Computed values

[transition-state theory on r²SCAN+rVV10] amorphous SiO2 with 4.1 OH per 100 Å² of surface, reaction O-H* + Ta(NtBu)(NMe2)3 → O-Ta(NHtBu)(NMe2)3* (Ta(NtBu)(NMe2)3 = (tert-butylimido)tris(dimethylamido)tantalum), 1.45 nm² slab cell, gas phase at 10 Pa (remark: this method missed its lab check on sticking probabilities; no saddle was found; one patch of a glass that a learned potential made; the product can fall back, so it assumes a further step that takes 1 s; the reference surface relaxed to a lower form; the slab has a lower form): common logarithm of the net per-site reaction rate in s⁻¹ at 150 °C, competition from other reactions ignored = 4.1, common logarithm of the net per-site reaction rate in s⁻¹ at 250 °C, competition from other reactions ignored = 4.1, common logarithm of the net per-site reaction rate in s⁻¹ at 350 °C, competition from other reactions ignored = 1.9, common logarithm of the net per-site reaction rate in s⁻¹ at 450 °C, competition from other reactions ignored = -0.7
[HSE06 on r²SCAN geometries] amorphous InGaZnO4, Zn atom (bonded to 4 O; to 5 O without the defect; 2.30 Å from the defect) at interstitial H (charge +1; as a hydroxyl; nearest metals Zn at 2.3 Å, Zn at 2.4 Å, Zn at 2.5 Å, In at 2.5 Å and In at 2.7 Å) (remark: such values missed their lab check; a learned potential made the glass): ⁶⁷Zn NMR quadrupolar coupling parameter C_Q = -21.9 MHz